r²SCAN gives NaSr2CsCl6 in R3 (on the lattice of NaSr2TlCl6) a calculated E_g^dir of 5.856 eV.
HSE gives In3AlN2PAs in P1, #1 (-3% uniaxial strain along [001], other dimensions held) a calculated band gap of 1.07 eV.